Within HSE06, a Ni_{Mo} center in 2H-MoTe2 (#194) (remark: this charge state isn't settled) is found to have a Ni–Te nearest-neighbour bond length for charge -2 of 2.47 Å and a Ni dopant offset from the lattice site at q = -2 of 0.75 Å.